Computed values

monoclinic Ag$_{5}$LaZn$_{7}$ [C2], $\mathrm{V_{Ag}}^{×}$ (site 1 of 3), calculated in a cell of 26 atoms
functional: DFT-HSE06
density of states within about 0.4 eV of the Fermi energy: 0.309 states/eV per atom

monoclinic Al$_{2}$CuNi [Cm], $\mathrm{Ni_{Al}}^{×}$ (next to 9 Al and 3 Ni), calculated in a cell of 36 atoms
functional: SOGGA
density of states within about 0.4 eV of the Fermi energy: 0.565 states/eV per atom

tetragonal ordered ZrPdCuGa$_{0.5}$Al$_{0.5}$ [P$\bar{4}$m2], $\mathrm{Pd_{Cu}}^{×}$, calculated in a cell of 32 atoms
functional: DFT-HSE06
density of states within about 0.4 eV of the Fermi energy: 0.330 states/eV per atom

orthorhombic RhTi$_{3}$ [Cmcm], $\mathrm{Zr_{Ti}}$ (site 1 of 2), 1/24 substitution
functional: BEEF-vdW
density of states within about 0.4 eV of the Fermi energy: 1.084 states/eV per atom

monoclinic CaNi$_{8}$Y$_{3}$ [Cm], $\mathrm{Fe_{Ni}}$ (site 3 of 4), 1/24 substitution
functional: DFT-PBEsol
density of states within about 0.4 eV of the Fermi energy: 0.781 states/eV per atom
spin polarisation in the vicinity of the Fermi level: -10.27 %
net spin magnetisation per cell: 3.115 Bohr magnetons
maximum site-projected spin moment: 2.192 Bohr magnetons

rhombohedral Pt$_{4}$Rh [R$\bar{3}$m], $\mathrm{Ir_{Pt}}$ (next to 12 Pt), 1/28 substitution
functional: BLYP
density of states within about 0.4 eV of the Fermi energy: 1.554 states/eV per atom

monoclinic C$_{4}$HfTa$_{4}$V [P2/m], $\mathrm{C_{i}}^{×}$, calculated in a cell of 30 atoms
functional: DFT-HSE06
density of states within about 0.4 eV of the Fermi energy: 0.307 states/eV per atom

orthorhombic LaP$_{2}$Rh$_{2}$ [Cmme]
functional: r2SCAN+SOC
density of states within about 0.4 eV of the Fermi energy: 0.497 states/eV per atom

monoclinic C$_{2}$Hf$_{4}$N$_{3}$Nb [Cm]
functional: DFT (LDA)
density of states within about 0.4 eV of the Fermi energy: 0.282 states/eV per atom

MnFe5GeGa [Amm2]
functional: DFT-PBEsol
density of states within about 0.4 eV of the Fermi energy: 0.892 states/eV per atom
spin polarisation in the vicinity of the Fermi level: 0.49 %
maximum site-projected spin moment: 2.155 Bohr magnetons
energy relative to the composition-weighted average of Mn$_{6}$GeGa and Fe$_{6}$GeGa in their Amm2 forms: 3.366 meV/atom

orthorhombic IrTa(001) slab [Pmma], 4.8 Å slab
functional: HSE12s
density of states within about 0.4 eV of the Fermi energy: 0.569 states/eV per atom

tetragonal Ba$_{2}$Ga$_{7}$Mg [P$\bar{4}$m2]
functional: DFT-r2SCAN
density of states within about 0.4 eV of the Fermi energy: 0.278 states/eV per atom

orthorhombic As$_{3}$SSn$_{4}$ [Cmmm]
functional: DFT-PBEsol
density of states within about 0.4 eV of the Fermi energy: 0.421 states/eV per atom

monoclinic BiGaSb$_{2}$Te$_{6}$ [Cm], $\mathrm{V_{Sb}}^{×}$ (site 2 of 2), calculated in a cell of 30 atoms
functional: DFT (LDA)
density of states within about 0.4 eV of the Fermi energy: 0.470 states/eV per atom

orthorhombic ordered NbPd$_{2}$In$_{0.5}$Ga$_{0.5}$ [Pmmm]
functional: AM05
density of states within about 0.4 eV of the Fermi energy: 0.660 states/eV per atom

BaIrPdIn2 [Cmme], Cd substituting for In (5-fold site), 1 in 12
functional: DFT-PBEsol
density of states within about 0.4 eV of the Fermi energy: 0.527 states/eV per atom

tetragonal In$_{3}$Pt$_{12}$Rh [P4/mmm]
functional: DFT (LDA)
density of states within about 0.4 eV of the Fermi energy: 0.930 states/eV per atom

tetragonal MoNTa [P4/nmm], $\mathrm{Li_{Mo}}$, doped with 25% lithium
functional: r2SCAN+SOC
density of states within about 0.4 eV of the Fermi energy: 0.383 states/eV per atom

tetragonal FeMnNi$_{3}$Pd$_{3}$ [P4mm], $\mathrm{Ag_{Mn}}$, 1/4 substitution
functional: rMS-RPBEl
density of states within about 0.4 eV of the Fermi energy: 0.625 states/eV per atom
spin polarisation in the vicinity of the Fermi level: -40.01 %
net spin magnetisation per cell: 35.91 Bohr magnetons
maximum site-projected spin moment: 3.901 Bohr magnetons

Sc2BiSe [R-3m], Ti substituting for Sc, 1 in 14
functional: HSEsol
density of states within about 0.4 eV of the Fermi energy: 0.343 states/eV per atom

W3GeSi5 [Fmm2]
functional: DFT (LDA)
density of states within about 0.4 eV of the Fermi energy: 0.165 states/eV per atom

CaCuGa2Si [C2]
functional: DFT-PBEsol
density of states within about 0.4 eV of the Fermi energy: 0.205 states/eV per atom

trigonal Se$_{10}$Sn$_{3}$Ta$_{2}$ [P$\bar{3}$m1], $\mathrm{Li_{i}}^{×}$, calculated in a cell of 45 atoms
functional: MS-B86bl
density of states within about 0.4 eV of the Fermi energy: 0.336 states/eV per atom

trigonal ordered Sr$_{0.5}$Ca$_{0.5}$Si$_{2}$ [P$\bar{3}$m1], $\mathrm{Sc_{Ca}}$, 1/4 substitution
functional: M06-SX
density of states within about 0.4 eV of the Fermi energy: 0.150 states/eV per atom

orthorhombic AuNb$_{2}$Ta$_{3}$ [Cmmm]
functional: DFT-PBEsol
density of states within about 0.4 eV of the Fermi energy: 0.855 states/eV per atom
energy relative to the composition-weighted average of Nb$_{5}$Au and Ta$_{5}$Au in their Cmmm forms: -14.22 meV/atom

trigonal C$_{8}$Nb$_{2}$Si$_{3}$W$_{3}$ [P3m1], $\mathrm{In_{Nb}}$ (site 1 of 2), doped with 25% indium
functional: r2SCAN+SOC
density of states within about 0.4 eV of the Fermi energy: 0.397 states/eV per atom

PtCu2Al [C2/m], neutral Cu-on-Al antisite, 36-atom cell
functional: DFT-r2SCAN
density of states within about 0.4 eV of the Fermi energy: 0.294 states/eV per atom

tetragonal Al$_{4}$Ga$_{2}$LaPd [P4/mmm]
functional: DFT-r2SCAN
remark: doubtful
density of states within about 0.4 eV of the Fermi energy: 0.211 states/eV per atom

monoclinic MoS$_{8}$W$_{2}$Zr [Cm], $\mathrm{V_{W}}^{×}$, calculated in a cell of 24 atoms
functional: HSE06+D3(BJ)
remark: doubtful: the average over energy may be far from the value at the Fermi level itself, and can even change the other way
density of states within about 0.4 eV of the Fermi energy: 0.235 states/eV per atom

trigonal N$_{3}$Ti$_{2}$Zr [P$\bar{3}$m1], $\mathrm{V_{Zr}}^{×}$, calculated in a cell of 48 atoms
functional: DFT-PBEsol
density of states within about 0.4 eV of the Fermi energy: 0.362 states/eV per atom

monoclinic Hf$_{4}$N$_{4}$TiV [Cm]
functional: DFT (LDA)
density of states within about 0.4 eV of the Fermi energy: 0.460 states/eV per atom

hexagonal Ir$_{3}$Ru$_{3}$V$_{2}$ [P$\bar{6}$m2], $\mathrm{Cu_{Ir}}$, 1/9 substitution
functional: DFT-r2SCAN
density of states within about 0.4 eV of the Fermi energy: 0.960 states/eV per atom